Relaxed structures from a DFT study of Ga on As's site at the Ga core of the Lomer edge dislocation in GaAs (F-43m)

They can include metastable forms and reference structures, such as a clean host or a free molecule. Learned potentials proposed many of the starting structures, and made any amorphous part.

The defect in the dipole's cell (As279Ga281, charge -2), relaxed in r2SCAN:
560
Lattice="19.9079 -20.1493 -2.0116 19.9108 20.1493 1.9971 0 0 16.0337" pbc="T T T"
Ga 19.953 -17.999 -0.008
As 22.041 -16.569 -0.009
As 18.071 -16.512 -0.008
Ga 24.432 -12.288 -0.01
Ga 20.439 -12.249 -0.008
Ga 16.543 -12.141 -0.006
Ga 12.629 -11.976 -0.005
As 26.508 -10.882 -0.011
As 18.529 -10.753 -0.006
As 22.452 -10.812 -0.009
As 10.614 -10.672 -0.004
As 14.636 -10.677 -0.005
Ga 8.631 -6.669 -0.003
Ga 12.597 -6.668 -0.004
Ga 16.492 -6.556 -0.005
Ga 20.361 -6.472 -0.008
Ga 24.369 -6.466 -0.01
Ga 28.465 -6.384 -0.011
Ga 32.584 -6.384 -0.012
As 10.614 -5.359 -0.002
As 6.729 -5.216 -0.001
As 14.5 -5.216 -0.003
As 18.352 -5.033 -0.006
As 22.312 -5.022 -0.008
As 26.353 -4.975 -0.011
As 34.696 -4.975 -0.013
As 30.525 -4.856 -0.012
Ga 9.392 -1.207 -0.006
Ga 11.836 -1.208 -0.004
Ga 5.567 -0.816 -0.014
Ga 15.663 -0.817 -0.019
Ga 1.553 -0.732 0
Ga 19.677 -0.732 -0.007
Ga 23.719 -0.696 -0.009
Ga 37.33 -0.695 -0.014
Ga 27.813 -0.622 -0.011
Ga 33.238 -0.621 -0.013
As 19.556 -19.403 1.996
Ga 18.292 -15.094 1.996
Ga 22.26 -15.14 1.992
As 20.327 -13.673 1.996
As 24.347 -13.743 1.993
As 16.474 -13.519 1.998
Ga 18.527 -9.357 1.997
Ga 22.451 -9.366 1.994
Ga 26.493 -9.396 1.992
Ga 10.614 -9.327 2
Ga 14.625 -9.329 1.998
As 8.605 -8.014 2.001
As 12.623 -8.013 1.999
As 16.575 -7.929 1.998
As 20.468 -7.897 1.996
As 24.458 -7.924 1.994
As 28.51 -7.879 1.993
Ga 10.614 -4.02 2
Ga 6.849 -3.845 2.001
Ga 14.381 -3.845 1.999
Ga 18.146 -3.614 1.997
Ga 22.118 -3.588 1.995
Ga 26.214 -3.519 1.993
Ga 34.836 -3.52 1.991
Ga 30.526 -3.363 1.992
As 8.798 -2.499 2
As 12.431 -2.501 2
As 5.12 -2.203 2.003
As 16.109 -2.203 1.999
As 20.041 -2.142 1.996
As 24.053 -2.115 1.995
As 36.996 -2.115 1.99
As 28.219 -2.023 1.993
As 32.832 -2.023 1.992
Ga 8.325 1.938 2.004
Ga 12.923 1.943 1.994
Ga 4.076 2.118 2.003
Ga 17.158 2.116 1.996
Ga 21.186 2.149 1.996
Ga 25.125 2.207 1.995
Ga 35.924 2.207 1.99
Ga 28.789 2.683 1.993
Ga 32.257 2.678 1.992
Ga 10.624 3.04 2
As 6.263 3.424 2.001
As 14.976 3.43 1.997
As 19.098 3.58 1.997
As 23.067 3.637 1.996
As 26.767 3.934 1.994
As 34.278 3.931 1.992
As 30.525 4.277 1.993
Ga 8.589 7.693 1.999
Ga 12.642 7.693 1.997
Ga 16.707 7.862 1.997
Ga 20.701 7.901 1.996
Ga 24.595 8.01 1.995
Ga 28.51 8.173 1.994
As 10.615 9.229 1.999
As 14.63 9.267 1.998
As 18.688 9.337 1.998
As 22.609 9.397 1.996
As 26.502 9.472 1.995
Ga 24.647 13.593 1.995
Ga 16.772 13.683 1.998
Ga 20.779 13.678 1.997
As 18.828 15.128 1.998
As 22.787 15.116 1.997
Ga 10.613 4.576 3.923
Ga 19.957 -18.001 3.999
As 22.049 -16.566 3.998
As 18.075 -16.511 4
Ga 24.432 -12.286 3.994
Ga 20.439 -12.248 3.999
Ga 16.544 -12.141 4.002
Ga 12.629 -11.976 4.003
As 26.502 -10.872 4.004
As 18.529 -10.753 4.002
As 22.451 -10.812 3.999
As 10.614 -10.672 4.004
As 14.636 -10.677 4.002
Ga 8.631 -6.668 4.005
Ga 12.597 -6.667 4.003
Ga 16.492 -6.556 4.002
Ga 20.361 -6.471 4
Ga 24.369 -6.465 3.998
Ga 28.465 -6.383 3.996
Ga 32.584 -6.383 3.995
As 10.614 -5.359 4.003
As 6.729 -5.216 4.003
As 14.5 -5.216 4.001
As 18.352 -5.033 4
As 22.312 -5.022 3.999
As 26.353 -4.974 3.998
As 34.696 -4.975 3.996
As 30.525 -4.855 3.997
Ga 9.392 -1.207 4.006
Ga 11.836 -1.204 4.003
Ga 5.567 -0.816 4.02
Ga 15.66 -0.817 4.017
Ga 1.554 -0.731 4.006
Ga 19.676 -0.732 4
Ga 23.719 -0.695 3.999
Ga 37.33 -0.695 3.994
Ga 27.813 -0.621 3.997
Ga 33.238 -0.62 3.996
As 7.714 0.532 3.984
As 13.515 0.533 3.977
As 3.68 0.696 4.002
As 17.548 0.695 3.996
As 21.582 0.746 4
As 25.618 0.818 3.999
As 35.432 0.819 3.994
As 29.277 1.345 3.997
As 31.766 1.34 3.996
Ga 6.412 4.901 3.981
Ga 14.817 4.903 3.98
Ga 18.879 5.009 3.997
Ga 22.847 5.054 3.999
Ga 26.677 5.307 3.998
Ga 34.371 5.305 3.996
Ga 30.525 5.577 3.997
As 8.58 6.216 4.017
As 12.648 6.216 4.016
As 16.792 6.407 4
As 20.812 6.476 4.001
As 24.663 6.631 3.999
As 28.515 6.837 3.998
As 32.534 6.837 3.996
Ga 10.616 10.731 3.999
Ga 14.647 10.753 4.001
Ga 18.689 10.783 4.001
Ga 22.612 10.793 4
Ga 26.514 10.82 3.999
As 16.681 12.225 4.002
As 24.564 12.22 3.999
As 12.629 12.271 4.003
As 20.671 12.252 4.001
Ga 22.993 16.535 4
Ga 19.023 16.561 4.002
As 21.099 18.008 4.001
As 19.559 -19.402 6.005
Ga 18.294 -15.094 6.005
Ga 22.263 -15.142 6.002
As 20.33 -13.673 6.004
As 24.35 -13.739 6.001
As 16.476 -13.52 6.006
Ga 18.527 -9.357 6.005
Ga 22.451 -9.366 6.003
Ga 26.491 -9.39 6.004
Ga 10.614 -9.328 6.008
Ga 14.625 -9.33 6.006
As 8.605 -8.014 6.008
As 12.623 -8.014 6.006
As 16.575 -7.93 6.005
As 20.468 -7.897 6.004
As 24.456 -7.921 6.005
As 28.51 -7.876 6.002
Ga 10.615 -4.026 6.007
Ga 6.846 -3.855 6.01
Ga 14.382 -3.853 6.008
Ga 18.156 -3.625 6.009
Ga 22.119 -3.589 6.003
Ga 26.214 -3.519 6.002
Ga 34.836 -3.519 6
Ga 30.526 -3.362 6
As 8.794 -2.509 6.003
As 12.434 -2.508 6.002
As 5.112 -2.217 6.015
As 16.117 -2.217 6.01
As 20.042 -2.142 6.003
As 24.053 -2.115 6.003
As 36.996 -2.115 5.998
As 28.219 -2.022 6.002
As 32.832 -2.022 6
Ga 8.2 1.894 5.994
Ga 13.029 1.893 5.989
Ga 4.068 2.1 6.005
Ga 17.161 2.1 5.998
Ga 21.181 2.148 6.003
Ga 25.123 2.207 6.003
Ga 35.927 2.208 5.998
Ga 28.788 2.683 6.001
Ga 32.258 2.678 6
As 10.613 3.11 6.015
As 6.25 3.463 6.001
As 14.979 3.463 5.998
As 19.088 3.583 6.003
As 23.062 3.637 6.004
As 26.765 3.933 6.002
As 34.28 3.931 6
As 30.525 4.276 6.001
Ga 8.583 7.715 5.996
Ga 12.648 7.715 5.994
Ga 16.707 7.863 6.002
Ga 20.7 7.901 6.004
Ga 24.594 8.01 6.003
Ga 28.51 8.173 6.002
As 10.615 9.236 6.008
As 14.637 9.277 6.013
As 18.688 9.337 6.006
As 22.609 9.398 6.004
As 26.502 9.471 6.003
Ga 24.647 13.593 6.003
Ga 16.771 13.684 6.006
Ga 20.779 13.678 6.005
As 18.828 15.128 6.005
As 22.787 15.116 6.004
Ga 19.957 -18.001 8.009
As 22.049 -16.565 8.008
As 18.076 -16.511 8.009
Ga 24.434 -12.287 8.007
Ga 20.441 -12.249 8.009
Ga 16.545 -12.141 8.01
Ga 12.63 -11.977 8.011
As 26.51 -10.882 8.006
As 18.531 -10.753 8.009
As 22.454 -10.813 8.007
As 10.614 -10.672 8.012
As 14.637 -10.678 8.01
Ga 8.632 -6.672 8.014
Ga 12.596 -6.672 8.012
Ga 16.493 -6.56 8.01
Ga 20.363 -6.475 8.01
Ga 24.366 -6.461 8.007
Ga 28.466 -6.38 8.006
Ga 32.583 -6.381 8.004
As 10.614 -5.362 8.011
As 6.728 -5.222 8.012
As 14.5 -5.222 8.01
As 18.354 -5.038 8.012
As 22.31 -5.02 8.008
As 26.352 -4.973 8.006
As 34.696 -4.974 8.004
As 30.525 -4.853 8.005
Ga 9.397 -1.237 8.01
Ga 11.832 -1.238 8.011
Ga 5.56 -0.822 8.015
Ga 15.668 -0.822 8.01
Ga 1.551 -0.737 8.015
Ga 19.678 -0.737 8.008
Ga 23.718 -0.696 8.007
Ga 37.331 -0.696 8.003
Ga 27.813 -0.621 8.006
Ga 33.238 -0.62 8.004
As 7.746 0.527 8.011
As 13.482 0.528 8.006
As 3.682 0.697 8.014
As 17.546 0.697 8.006
As 21.579 0.747 8.008
As 25.617 0.818 8.008
As 35.433 0.819 8.003
As 29.277 1.345 8.006
As 31.766 1.34 8.005
Ga 10.614 4.605 8.008
Ga 6.41 4.902 8.006
Ga 14.82 4.902 8.002
Ga 18.875 5.007 8.007
Ga 22.845 5.054 8.008
Ga 26.676 5.307 8.006
Ga 34.372 5.305 8.004
Ga 30.525 5.577 8.005
As 8.583 6.212 8.008
As 12.646 6.211 8.006
As 16.788 6.41 8.008
As 20.808 6.476 8.009
As 24.661 6.631 8.007
As 28.515 6.836 8.006
As 32.535 6.837 8.004
Ga 10.616 10.736 8.008
Ga 14.649 10.759 8.013
Ga 18.689 10.783 8.01
Ga 22.612 10.793 8.007
Ga 26.514 10.819 8.007
As 16.683 12.228 8.013
As 24.564 12.22 8.006
As 12.63 12.273 8.013
As 20.671 12.252 8.009
Ga 22.984 16.525 8.013
Ga 19.022 16.561 8.009
As 21.098 18.008 8.007
As 19.559 -19.402 10.014
Ga 18.294 -15.094 10.014
Ga 22.263 -15.142 10.015
As 20.33 -13.672 10.013
As 24.35 -13.739 10.013
As 16.476 -13.519 10.015
Ga 18.527 -9.359 10.014
Ga 22.452 -9.368 10.012
Ga 26.491 -9.39 10.009
Ga 10.614 -9.329 10.017
Ga 14.625 -9.331 10.015
As 8.605 -8.016 10.018
As 12.623 -8.016 10.016
As 16.575 -7.932 10.015
As 20.469 -7.9 10.013
As 24.457 -7.921 10.008
As 28.51 -7.876 10.009
Ga 10.614 -4.03 10.017
Ga 6.846 -3.861 10.018
Ga 14.384 -3.861 10.016
Ga 18.154 -3.622 10.014
Ga 22.119 -3.59 10.013
Ga 26.214 -3.519 10.011
Ga 34.836 -3.52 10.009
Ga 30.526 -3.362 10.01
As 8.793 -2.513 10.016
As 12.436 -2.515 10.017
As 5.12 -2.214 10.02
As 16.108 -2.213 10.014
As 20.041 -2.142 10.013
As 24.052 -2.115 10.012
As 36.996 -2.115 10.007
As 28.219 -2.022 10.01
As 32.832 -2.022 10.009
Ga 8.189 1.902 10.018
Ga 13.04 1.901 10.014
Ga 4.064 2.098 10.02
Ga 17.166 2.098 10.013
Ga 21.181 2.148 10.013
Ga 25.122 2.207 10.012
Ga 35.927 2.208 10.007
Ga 28.788 2.683 10.01
Ga 32.258 2.678 10.009
As 10.615 3.102 10.016
As 6.245 3.467 10.018
As 14.984 3.466 10.015
As 19.089 3.585 10.014
As 23.062 3.638 10.013
As 26.765 3.934 10.011
As 34.28 3.931 10.008
As 30.525 4.277 10.01
Ga 8.598 7.704 10.018
Ga 12.633 7.703 10.016
Ga 16.705 7.862 10.014
Ga 20.698 7.9 10.013
Ga 24.593 8.009 10.011
Ga 28.509 8.172 10.01
As 10.615 9.237 10.017
As 14.628 9.267 10.015
As 18.685 9.336 10.014
As 22.608 9.397 10.011
As 26.501 9.471 10.011
Ga 24.646 13.589 10.011
Ga 16.775 13.688 10.015
Ga 20.776 13.675 10.015
As 18.83 15.13 10.013
As 22.785 15.111 10.015
Ga 19.957 -18 12.019
As 22.049 -16.566 12.019
As 18.075 -16.511 12.018
Ga 24.432 -12.286 12.021
Ga 20.439 -12.248 12.018
Ga 16.543 -12.141 12.019
Ga 12.629 -11.977 12.02
As 26.502 -10.872 12.009
As 18.529 -10.753 12.019
As 22.452 -10.812 12.016
As 10.614 -10.672 12.021
As 14.636 -10.678 12.02
Ga 8.632 -6.672 12.022
Ga 12.597 -6.672 12.02
Ga 16.494 -6.561 12.019
Ga 20.364 -6.475 12.016
Ga 24.37 -6.466 12.015
Ga 28.465 -6.384 12.015
Ga 32.584 -6.384 12.014
As 10.614 -5.362 12.022
As 6.728 -5.222 12.023
As 14.501 -5.222 12.021
As 18.355 -5.038 12.016
As 22.312 -5.023 12.016
As 26.353 -4.975 12.014
As 34.696 -4.975 12.012
As 30.525 -4.855 12.013
Ga 9.397 -1.237 12.022
Ga 11.832 -1.238 12.022
Ga 5.56 -0.822 12.024
Ga 15.668 -0.822 12.019
Ga 1.551 -0.737 12.026
Ga 19.678 -0.737 12.019
Ga 23.718 -0.696 12.016
Ga 37.33 -0.696 12.012
Ga 27.813 -0.621 12.015
Ga 33.238 -0.62 12.013
As 7.746 0.528 12.027
As 13.482 0.527 12.021
As 3.682 0.697 12.027
As 17.547 0.698 12.02
As 21.579 0.747 12.017
As 25.617 0.818 12.016
As 35.433 0.819 12.011
As 29.277 1.345 12.014
As 31.766 1.34 12.013
Ga 10.615 4.607 12.024
Ga 6.41 4.902 12.031
Ga 14.82 4.902 12.027
Ga 18.875 5.008 12.02
Ga 22.845 5.054 12.017
Ga 26.676 5.308 12.015
Ga 34.372 5.305 12.013
Ga 30.525 5.578 12.014
As 8.583 6.212 12.027
As 12.647 6.212 12.026
As 16.788 6.41 12.02
As 20.808 6.477 12.018
As 24.661 6.631 12.016
As 28.515 6.837 12.015
As 32.535 6.837 12.013
Ga 10.616 10.736 12.025
Ga 14.649 10.76 12.017
Ga 18.688 10.781 12.018
Ga 22.612 10.791 12.016
Ga 26.514 10.818 12.015
As 16.683 12.228 12.016
As 20.67 12.249 12.017
As 24.564 12.218 12.015
As 12.63 12.273 12.019
Ga 22.986 16.527 12.017
Ga 19.022 16.56 12.019
As 21.098 18.007 12.018
As 19.556 -19.403 14.022
Ga 18.291 -15.094 14.023
Ga 22.26 -15.14 14.025
As 20.327 -13.673 14.021
As 24.347 -13.743 14.021
As 16.474 -13.519 14.023
Ga 18.527 -9.358 14.023
Ga 22.451 -9.367 14.021
Ga 26.493 -9.396 14.02
Ga 10.614 -9.328 14.026
Ga 14.625 -9.33 14.024
As 8.605 -8.014 14.027
As 12.623 -8.014 14.026
As 16.575 -7.93 14.025
As 20.468 -7.898 14.022
As 24.458 -7.924 14.019
As 28.51 -7.879 14.018
Ga 10.614 -4.026 14.026
Ga 6.846 -3.854 14.026
Ga 14.383 -3.855 14.024
Ga 18.156 -3.624 14.018
Ga 22.12 -3.59 14.02
Ga 26.215 -3.52 14.019
Ga 34.836 -3.52 14.017
Ga 30.526 -3.363 14.018
As 8.794 -2.509 14.03
As 12.434 -2.51 14.031
As 5.113 -2.217 14.025
As 16.116 -2.217 14.019
As 20.043 -2.143 14.023
As 24.053 -2.116 14.02
As 36.995 -2.116 14.016
As 28.22 -2.023 14.019
As 32.831 -2.023 14.017
Ga 8.198 1.894 14.044
Ga 13.029 1.894 14.038
Ga 4.068 2.1 14.036
Ga 17.161 2.101 14.028
Ga 21.181 2.149 14.022
Ga 25.123 2.207 14.021
Ga 35.927 2.208 14.016
Ga 28.788 2.683 14.019
Ga 32.258 2.678 14.017
As 10.614 3.107 14.013
As 6.249 3.464 14.036
As 14.979 3.464 14.032
As 19.089 3.583 14.024
As 23.062 3.637 14.021
As 26.765 3.934 14.019
As 34.28 3.931 14.017
As 30.525 4.277 14.018
Ga 8.583 7.715 14.041
Ga 12.649 7.716 14.037
Ga 16.708 7.864 14.027
Ga 20.701 7.901 14.022
Ga 24.594 8.009 14.02
Ga 28.51 8.172 14.019
As 10.615 9.236 14.025
As 14.638 9.278 14.017
As 18.688 9.337 14.023
As 22.609 9.397 14.021
As 26.502 9.471 14.02
Ga 24.646 13.589 14.02
Ga 16.771 13.683 14.023
Ga 20.775 13.674 14.021
As 18.827 15.127 14.022
As 22.784 15.111 14.019
As 13.515 0.53 16.048
As 3.68 0.696 16.038
As 17.549 0.696 16.03
As 21.582 0.746 16.025
As 25.618 0.818 16.025
As 35.431 0.819 16.019
As 29.277 1.345 16.023
As 31.766 1.339 16.021
Ga 14.818 4.907 16.049
Ga 18.879 5.009 16.03
Ga 22.848 5.054 16.026
Ga 26.677 5.308 16.024
Ga 34.371 5.305 16.021
Ga 30.525 5.578 16.022
As 8.582 6.214 16.017
As 12.648 6.216 16.014
As 16.793 6.408 16.028
As 20.813 6.477 16.026
As 24.663 6.631 16.024
As 28.515 6.837 16.023
As 32.534 6.837 16.022
Ga 10.616 10.731 16.033
Ga 14.647 10.753 16.029
Ga 18.689 10.783 16.027
Ga 22.612 10.793 16.025
Ga 26.514 10.819 16.024
As 16.681 12.225 16.028
As 24.564 12.22 16.025
As 12.629 12.271 16.029
As 20.671 12.252 16.026
Ga 22.984 16.525 16.022
Ga 19.021 16.559 16.027
As 21.097 18.007 16.027
As 7.715 0.533 16.055
Ga 10.617 4.57 16.105
Ga 6.414 4.902 16.057
